Si(110) slab with H atoms on the remaining surface sites, band of the bend of H bonded to two Si (one mode per cell) at the reacting site after the step SiH3* → SiH* + H2(g) (at two bonded surface atoms (Ge-SiH3 and Ge-H)), lateral cell size 1.3 nm² / DFT (PBEsol) (remark: not checked against measurements; the product may have lower forms) / out-of-plane IR intensity per cell: 2.1 km/mol
α-cristobalite SiO2(101) with 4.9 single silanols per nm², band of the bend of OH bonded to Si (mixed with the bend of OH bonded to Hf and Si; Si-O stretch of OH bonded to Si; the 2nd highest in wavenumber of 3 such; one mode per cell) at the reacting site after the step O-H* + Hf(OMe)4 → O-Hf(OMe)3* + MeOH, 1.6 nm² cell / DFT (PBEsol) (remark: not checked against measurements; the product may have lower forms; rough, from few k-points) / in-plane infrared intensity Ix + Iy per cell: 59 km/mol